DFT results

When a single Sb adatom on the Re(0001) surface is calculated with r2SCAN+rVV10, the nearest Re neighbor distance in the transition-state geometry of the most favorable hop is 2.64 angstrom, the adatom z coordinate at the saddle point of the easiest hop, with the clean surface's topmost atom at z = 0 is 2.23 angstrom, the net Bader charge at the saddle point of the lowest-energy hopping path is 0.01 e and the Hirshfeld spin moment (absolute value) of the diffusing adatom at the top of the lowest hopping barrier is 0.00 μB.